Calculated properties

Formula & System & Theory & Remark & Binding energy (positive if bound) relative to a free Br atom (charge 0 before and after) [eV] & Binding energy (positive if bound) relative to a free Br atom (Fermi level at the VBM of Si) [eV] & Binding energy (positive if bound) relative to a free Br atom (Fermi level at mid-gap of Si) [eV] & Binding energy (positive if bound) relative to a free Br atom (Fermi level at the CBM of Si) [eV] \\
\hline
N_2O≡Si• dangling bond with added Br, near the Si$_4$O$_5$N$_2$/Si(001) interface & in the amorphous Si$_4$O$_5$N$_2$, 1.9 Å away from interface 1 & r2SCAN meta-GGA & one site in one model; the site was built around H, so may be tight; a lower structure may be missing; not checked against measurements & 3.70 & 3.02 & 3.40 & 3.70 \\